## Sn₃GeSi₂ in No. 8, As replacing Sn (As_Sn) (site 2 of 6), substituted fraction x = 1/18
GAM results
remark: doubtful: it includes the strain energy of another functional's geometry
substitution energy: 0.4 eV

## (010) MnCuSrTe₃ surface in No. 11, 4.1-Å-thick slab
HSE06 results
remark: doubtful: it includes the strain energy of another functional's geometry
surface energy: 0.2 J/m²

## chalcopyrite GaAlAs2 in I-42d, (110) surface, 6.0 Å film
HSE06 results
computed smallest direct gap: 1.071 eV

## (110) PdSc surface in No. 63, 9.4-Å-thick slab
HSEsol results
computed band gap: 0.0 eV
observed: bulk PdSc (CsCl type, Pm-3m): band gap 0 eV (a metal, no gap)